First-principles data

Ca2Pd3Au (R-3m) by r2SCAN+rVV10 => E_f -0.73 eV/atom
La2AuZnSi2 (P-6m2) by DFT (r2SCAN) => E_f -0.82 eV/atom
Pb3SnSe4 (R-3m) by SOGGA11 => E_f -0.48 eV/atom
LaInSe3 (Pnma) by hybrid DFT (HSE06) (remark: doubtful: it includes the strain energy of another functional's geometry) => E_f -1.42 eV/atom
Zr2WMo (P4mm) by PET-OMat-S (machine-learned potential) => E_f 0.03 eV/atom
K4Na2Li2TeSe3 (Fmm2) by PET-OMat-S (machine-learned potential) => E_f -1.11 eV/atom
Pt7Ni (Fm-3m) by rMS-RPBEl => E_f -0.05 eV/atom
Y3Ir2Pd (P4/mmm) by DFT (r2SCAN) => E_f -0.91 eV/atom